formula, symmetry, functional, result
Rb2ZnPt2O6, C2/m, r2SCAN meta-GGA, "electrons per atom (filled shells, O 2p) 5.0; band centre from the valence band top (filled shells, O 2p) -3.19 eV"
Bi3SbTe2, C2/c, r²SCAN+rVV10, "electrons per atom (filled shells, Sb 5p) 3.4; band centre from the Fermi level (filled shells, Sb 5p) -2.94 eV; electrons per atom (filled shells, Te 5s) 1.9; band centre from the Fermi level (filled shells, Te 5s) -11.67 eV; electrons per atom (filled shells, Te 5p) 4.2; band centre from the Fermi level (filled shells, Te 5p) -3.33 eV"
LaAg3(CN)6·3H2O, P63/mcm, r²SCAN+rVV10, "electrons per atom (filled shells, Ag 4d) 9.7; band centre from the valence band top (filled shells, Ag 4d) -3.19 eV; electrons per atom (filled shells, La 5d) 1.2; band centre from the valence band top (filled shells, La 5d) -4.79 eV; electrons per atom (filled shells, La 4f) 0.2; band centre from the valence band top (filled shells, La 4f) -3.95 eV"
La6NiRu2Cl3, C2/m, r²SCAN+rVV10, "electrons per atom (filled shells, La 5d) 2.0; band centre from the Fermi level (filled shells, La 5d) -1.88 eV; electrons per atom (filled shells, La 4f) 0.2; band centre from the Fermi level (filled shells, La 4f) -1.76 eV; electrons per atom (filled shells, Ni 3d) 8.9; band centre from the Fermi level (filled shells, Ni 3d) -1.95 eV"
Na3Mn2CrSe6, C2/m, r2SCAN meta-GGA, "electrons per atom (filled shells, Mn 3d) 5.3; band centre from the Fermi level (filled shells, Mn 3d) -3.46 eV; electrons per atom (filled shells, Cr 3d) 4.7; band centre from the Fermi level (filled shells, Cr 3d) -2.42 eV; electrons per atom (filled shells, Se 4p) 4.9; band centre from the Fermi level (filled shells, Se 4p) -2.88 eV"
OsSbTe, P21/c, r2SCAN meta-GGA, "electrons per atom (filled shells, Os 5d) 7.2; band centre from the valence band top (filled shells, Os 5d) -2.26 eV; electrons per atom (filled shells, Sb 5s) 1.7; band centre from the valence band top (filled shells, Sb 5s) -9.21 eV; electrons per atom (filled shells, Sb 5p) 3.2; band centre from the valence band top (filled shells, Sb 5p) -3.13 eV"
iron arsenide sulfide (FeAsS), Pmn21, r2SCAN meta-GGA, "electrons per atom (filled shells, Fe 3d) 6.9; band centre from the Fermi level (filled shells, Fe 3d) -2.31 eV; electrons per atom (filled shells, As 4s) 1.7; band centre from the Fermi level (filled shells, As 4s) -11.46 eV; electrons per atom (filled shells, As 4p) 3.3; band centre from the Fermi level (filled shells, As 4p) -4.17 eV"
ZnN4H8Te, P21, r²SCAN+rVV10, "electrons per atom (filled shells, Te 5s) 1.9; band centre from the valence band top (filled shells, Te 5s) -9.81 eV; electrons per atom (filled shells, Te 5p) 5.2; band centre from the valence band top (filled shells, Te 5p) -0.90 eV"
Hf2ZrNbN, P4/mmm, r2SCAN meta-GGA, "electrons per atom (filled shells, Hf 5d) 2.8; band centre from the Fermi level (filled shells, Hf 5d) -2.07 eV; electrons per atom (filled shells, Zr 4d) 2.9; band centre from the Fermi level (filled shells, Zr 4d) -1.92 eV; electrons per atom (filled shells, Nb 4d) 4.3; band centre from the Fermi level (filled shells, Nb 4d) -1.29 eV"
La2BiNF, I-4m2, r2SCAN meta-GGA, "electrons per atom (filled shells, Bi 6p) 3.7; band centre from the Fermi level (filled shells, Bi 6p) -1.60 eV; electrons per atom (filled shells, N 2p) 3.9; band centre from the Fermi level (filled shells, N 2p) -2.02 eV; electrons per atom (filled shells, F 2p) 5.3; band centre from the Fermi level (filled shells, F 2p) -7.77 eV"
Sr2MnGe2OS6, P-421m, r2SCAN meta-GGA, "electrons per atom (filled shells, O 2p) 5.0; band centre from the valence band top (filled shells, O 2p) -4.16 eV; electrons per atom (filled shells, S 3p) 4.9; band centre from the valence band top (filled shells, S 3p) -2.01 eV"
BaLa2VO5, Immm, r²SCAN+U, "electrons per atom (filled shells, Ba 5p) 5.9; band centre from the valence band top (filled shells, Ba 5p) -14.24 eV; electrons per atom (filled shells, La 5d) 1.3; band centre from the valence band top (filled shells, La 5d) -4.79 eV; electrons per atom (filled shells, La 4f) 0.2; band centre from the valence band top (filled shells, La 4f) -3.86 eV"
AgGaP2Se6, P-31c, r²SCAN+rVV10, "electrons per atom (filled shells, Ag 4d) 9.9; band centre from the valence band top (filled shells, Ag 4d) -3.15 eV; electrons per atom (filled shells, Ga 4s) 1.1; band centre from the valence band top (filled shells, Ga 4s) -7.09 eV; electrons per atom (filled shells, Ga 4p) 1.8; electrons per atom (filled shells, P 3p) 3.1"
MgHfIrPd, F-43m, r2SCAN meta-GGA, "electrons per atom (filled shells, Hf 5d) 3.0; band centre from the Fermi level (filled shells, Hf 5d) -3.20 eV; electrons per atom (filled shells, Ir 5d) 8.2; band centre from the Fermi level (filled shells, Ir 5d) -2.94 eV; electrons per atom (filled shells, Pd 4d) 9.3; band centre from the Fermi level (filled shells, Pd 4d) -3.85 eV"
YPd2GaSi, P4/nmm, r2SCAN meta-GGA, "electrons per atom (filled shells, Y 4d) 2.0; band centre from the Fermi level (filled shells, Y 4d) -2.44 eV; electrons per atom (filled shells, Pd 4d) 9.2; band centre from the Fermi level (filled shells, Pd 4d) -3.90 eV; electrons per atom (filled shells, Ga 4s) 1.1; band centre from the Fermi level (filled shells, Ga 4s) -6.69 eV"
C12H9NO3, P-1, r²SCAN+rVV10, "electrons per atom (filled shells, C 2p) 2.8; band centre from the valence band top (filled shells, C 2p) -4.95 eV; electrons per atom (filled shells, H 1s) 0.7; band centre from the valence band top (filled shells, H 1s) -5.94 eV; electrons per atom (filled shells, O 2p) 4.5; band centre from the valence band top (filled shells, O 2p) -4.12 eV"
Ca3SbO6, C2/m, r2SCAN meta-GGA, "electrons per atom (filled shells, Sb 5s) 0.6; band centre from the Fermi level (filled shells, Sb 5s) -7.02 eV; electrons per atom (filled shells, Sb 5p) 1.0; band centre from the Fermi level (filled shells, Sb 5p) -3.89 eV; electrons per atom (filled shells, O 2p) 5.2; band centre from the Fermi level (filled shells, O 2p) -1.70 eV"
Ga3O3(PO4), R3m, r2SCAN meta-GGA, "electrons per atom (filled shells, O 2p) 5.0; band centre from the valence band top (filled shells, O 2p) -2.44 eV"
Au5GaSn, P4/mmm, r2SCAN meta-GGA, "electrons per atom (filled shells, Au 5d) 9.7; band centre from the Fermi level (filled shells, Au 5d) -4.58 eV; electrons per atom (filled shells, Ga 4s) 1.3; band centre from the Fermi level (filled shells, Ga 4s) -7.34 eV; electrons per atom (filled shells, Ga 4p) 2.5; band centre from the Fermi level (filled shells, Ga 4p) -4.22 eV"
RbPaAt6, C2/m, r²SCAN+rVV10, "electrons per atom (filled shells, Rb 4p) 6.0; band centre from the valence band top (filled shells, Rb 4p) -11.21 eV; electrons per atom (filled shells, Pa 6d) 2.8; band centre from the valence band top (filled shells, Pa 6d) -3.17 eV; electrons per atom (filled shells, Pa 5f) 1.7; band centre from the valence band top (filled shells, Pa 5f) -1.15 eV"
C16H20Fe4MoN4O20, I-42m, r²SCAN+rVV10, "electrons per atom (filled shells, Mo 4d) 3.5; band centre from the valence band top (filled shells, Mo 4d) -6.49 eV; electrons per atom (filled shells, C 2p) 2.2; band centre from the valence band top (filled shells, C 2p) -7.46 eV; electrons per atom (filled shells, O 2p) 4.7; band centre from the valence band top (filled shells, O 2p) -5.49 eV"
Hg4SiSe6, Cc, r²SCAN+rVV10, "electrons per atom (filled shells, Hg 5d) 10; band centre from the valence band top (filled shells, Hg 5d) -6.38 eV; electrons per atom (filled shells, Si 3p) 2.3; electrons per atom (filled shells, Se 4p) 4.8; band centre from the valence band top (filled shells, Se 4p) -2.34 eV"
La2NiRhSi4, Amm2, r2SCAN meta-GGA, "electrons per atom (filled shells, La 5d) 2.3; band centre from the Fermi level (filled shells, La 5d) -2.73 eV; electrons per atom (filled shells, La 4f) 0.2; band centre from the Fermi level (filled shells, La 4f) -2.13 eV; electrons per atom (filled shells, Ni 3d) 8.8; band centre from the Fermi level (filled shells, Ni 3d) -2.40 eV"
diindium trisulfide (In2S3), Cc, r²SCAN+rVV10, "electrons per atom (filled shells, In 5s) 0.9; band centre from the valence band top (filled shells, In 5s) -6.29 eV; electrons per atom (filled shells, In 5p) 1.5; electrons per atom (filled shells, S 3p) 4.6; band centre from the valence band top (filled shells, S 3p) -2.36 eV"